IrAgGe2 (iridium silver germanide) [Pmn2_1], (100) surface, 7.4 Å film; r²SCAN; density of electronic states g(E) within roughly 0.2 eV on either side of the Fermi level 0.355 states/eV per atom
Ir2Rh [P-3m1], (0001) surface, 6.6 Å film; TM; density of electronic states g(E) within roughly 0.2 eV on either side of the Fermi level 1.413 states/eV per atom
Ta6Nb5 [C2/m], (001) surface, 18.5 Å film; r²SCAN; density of electronic states g(E) within roughly 0.2 eV on either side of the Fermi level 1.291 states/eV per atom
HfPt7 intermetallic [I4/mmm], (100) surface, 9.9 Å film; r2SCAN+SOC; density of electronic states g(E) within roughly 0.2 eV on either side of the Fermi level 0.855 states/eV per atom
Ru2RhAl3 intermetallic [P-3m1], (10-10) surface, 10.9 Å film; HSE12s; density of electronic states g(E) within roughly 0.2 eV on either side of the Fermi level 0.299 states/eV per atom
Zn3Al intermetallic [R-3m], (11-20) surface, 5.6 Å film; r²SCAN; density of electronic states g(E) within roughly 0.2 eV on either side of the Fermi level 0.319 states/eV per atom
CrRh3 intermetallic [P-6m2], (11-20) surface, 8.0 Å film; HSE; density of electronic states g(E) within roughly 0.2 eV on either side of the Fermi level 0.679 states/eV per atom
ScPtGe (scandium platinum germanide) [Pnma], (001) surface, 11.1 Å film; HSE03 (remark: doubtful); density of electronic states g(E) within roughly 0.2 eV on either side of the Fermi level 0.408 states/eV per atom
Ba4AuAg2 intermetallic [C2/m]; GGA-PBEsol; density of electronic states g(E) within roughly 0.2 eV on either side of the Fermi level 0.715 states/eV per atom; modulus of rigidity (Hill average) 10.20 GPa; E_Hill 26.16 GPa; Hill-averaged Poisson ratio 0.282; longitudinal sound speed in the polycrystalline material 2.398 km/s; isotropic aggregate VS 1.321 km/s
La2AgGa2 intermetallic [P4/mbm], (100) surface, 14.2 Å film; r2SCAN+D3(BJ); density of electronic states g(E) within roughly 0.2 eV on either side of the Fermi level 0.958 states/eV per atom
Mg2Rh3Ge2 [R-3m]; GGA-PBEsol; density of electronic states g(E) within roughly 0.2 eV on either side of the Fermi level 0.468 states/eV per atom; modulus of rigidity (Hill average) 56.40 GPa; E_Hill 147.4 GPa; single-crystal elastic constant C11 252.4 GPa; single-crystal elastic constant C12 130.8 GPa; single-crystal elastic constant C13 72.23 GPa
Ti2NbRh3 [P4/mmm]; GGA-PBEsol; density of electronic states g(E) within roughly 0.2 eV on either side of the Fermi level 0.949 states/eV per atom; modulus of rigidity (Hill average) 62.88 GPa; E_Hill 172.3 GPa; single-crystal elastic constant C11 318.4 GPa; single-crystal elastic constant C12 129.8 GPa; single-crystal elastic constant C13 203.1 GPa
WCrO4 [Cmmm]; r²SCAN (remark: not the ground state); density of electronic states g(E) within roughly 0.2 eV on either side of the Fermi level 0.159 states/eV per atom; DOS spin polarization near EF 43.25 %; maximum local spin moment 2.583 Bohr magnetons
CaHfIr intermetallic [P4/nmm], (100) surface, 11.2 Å film; r²SCAN; density of electronic states g(E) within roughly 0.2 eV on either side of the Fermi level 0.965 states/eV per atom
BaGdO3 (barium gadolinium oxide) [R-3c]; r²SCAN; density of electronic states g(E) within roughly 0.2 eV on either side of the Fermi level 0.301 states/eV per atom; DOS spin polarization near EF 99.98 %; maximum local spin moment 6.708 Bohr magnetons
Pt2Cu [Cmcm]; rMS-RPBEl; density of electronic states g(E) within roughly 0.2 eV on either side of the Fermi level 0.968 states/eV per atom
VGa3 intermetallic [I4/mmm], (100) surface, 3.7 Å film; LDA; density of electronic states g(E) within roughly 0.2 eV on either side of the Fermi level 1.005 states/eV per atom; maximum local spin moment 2.123 Bohr magnetons
BaSrZn2Sn2 intermetallic [P-3m1], (11-20) surface, 6.9 Å film; r²SCAN; density of electronic states g(E) within roughly 0.2 eV on either side of the Fermi level 0.483 states/eV per atom
(001)-oriented body-centered tetragonal Ga surface, 11.2 Å film; HSE (remark: doubtful); density of electronic states g(E) within roughly 0.2 eV on either side of the Fermi level 0.334 states/eV per atom
HfZr2Ru3 intermetallic [P-3m1], (10-10) surface, 11.8 Å film; r2SCAN+rVV10+SOC; density of electronic states g(E) within roughly 0.2 eV on either side of the Fermi level 0.427 states/eV per atom
Cr2AlC (chromium aluminum carbide) [R3m], (11-20) surface, 7.0 Å film; GGA-PBEsol; density of electronic states g(E) within roughly 0.2 eV on either side of the Fermi level 0.831 states/eV per atom; DOS spin polarization near EF 22.82 %; maximum local spin moment 1.885 Bohr magnetons
V2Mo13 intermetallic [P-1], (100) surface, 10.2 Å film; r²SCAN; density of electronic states g(E) within roughly 0.2 eV on either side of the Fermi level 0.680 states/eV per atom
Y4Zn3Al [R-3m], (10-10) surface, 7.2 Å film; r2SCAN+D3(BJ); density of electronic states g(E) within roughly 0.2 eV on either side of the Fermi level 0.950 states/eV per atom
V5Cr4Zn [P4/mmm]; GGA-PBEsol; density of electronic states g(E) within roughly 0.2 eV on either side of the Fermi level 0.872 states/eV per atom; modulus of rigidity (Hill average) 33.48 GPa; E_Hill 95.49 GPa; single-crystal elastic constant C11 348.6 GPa; single-crystal elastic constant C12 166.4 GPa; single-crystal elastic constant C13 148.0 GPa
La3Pt2Ge4 [C2/m]; r2SCAN+D3(BJ)-ATM; density of electronic states g(E) within roughly 0.2 eV on either side of the Fermi level 0.451 states/eV per atom
FeZn intermetallic [P4/mmm], (110) surface, 10.7 Å film; HISS (remark: doubtful: the cells may be in different spin or electronic states, so their differences needn't come from the stated change); density of electronic states g(E) within roughly 0.2 eV on either side of the Fermi level 0.240 states/eV per atom; DOS spin polarization near EF -19.36 %; maximum local spin moment 3.089 Bohr magnetons
SnGe (tin germanide) [Pmma]; GGA-PBEsol; density of electronic states g(E) within roughly 0.2 eV on either side of the Fermi level 0.100 states/eV per atom
Ga5Al7 [C2/m], (100) surface, 6.6 Å film; OFR2 (remark: doubtful); density of electronic states g(E) within roughly 0.2 eV on either side of the Fermi level 0.479 states/eV per atom
HfAlC2 [P4/mmm]; HSE; density of electronic states g(E) within roughly 0.2 eV on either side of the Fermi level 0.506 states/eV per atom; average vF 4.850 10⁵ m/s
CaPtZnAl2 intermetallic [I4mm], (100) surface, 6.2 Å film; HSE; density of electronic states g(E) within roughly 0.2 eV on either side of the Fermi level 0.366 states/eV per atom
CaRhBi intermetallic [Pnma], (100) surface, 10.9 Å film; GGA-PBEsol; density of electronic states g(E) within roughly 0.2 eV on either side of the Fermi level 0.491 states/eV per atom
V2CAs2 [R-3m]; r2SCAN+D3(BJ); density of electronic states g(E) within roughly 0.2 eV on either side of the Fermi level 0.649 states/eV per atom